DFT results

Task: estimate the v2-sregTM result for the (101) Al2Co3Mo surface (No. 123) (5.2 Å film).
Answer: average DOS within approximately ±0.2 eV of the Fermi level 0.735 states/eV per atom

Q: What does EV93 give for the (11-20) SnY2C surface (No. 194) (7.2 Å film) (remark: doubtful)?
A: The average DOS within approximately ±0.2 eV of the Fermi level is 0.499 states/eV per atom.

Q: What does HSE06 give for the (101) delta′-dititanium nitride surface (3.7 Å film)?
A: The average DOS within approximately ±0.2 eV of the Fermi level is 0.497 states/eV per atom.

Q: What does optB88-vdW give for the (100) Al2Pt5Y surface (No. 139) (8.1 Å film)?
A: The average DOS within approximately ±0.2 eV of the Fermi level is 0.425 states/eV per atom.

Task: estimate the HSE12s result for a film with its surfaces parallel to the (10-10) planes of Sn2Ga3RhY3 (about 12 Å thick (on the ordered crystal's own axes)).
Answer: average DOS within approximately ±0.2 eV of the Fermi level 0.386 states/eV per atom

Task: estimate the HSE12s+SOC result for the (110) L21 CuNi2Sb surface (8.3 Å film).
Answer: average DOS within approximately ±0.2 eV of the Fermi level 0.467 states/eV per atom

Task: estimate the PBEsol result for the (11-20) surface of W3MoC4 (P-6m2) (5.8 Å film).
Answer: average DOS within approximately ±0.2 eV of the Fermi level 0.577 states/eV per atom

Task: estimate the r²SCAN result for the (001) orthorhombic perovskite CrCaO3 surface (10.5 Å film) (remark: not the ground state).
Answer: average DOS within approximately ±0.2 eV of the Fermi level 0.399 states/eV per atom, spin polarization near EF 100 % and largest local spin magnetic moment μ_spin 1.990 μB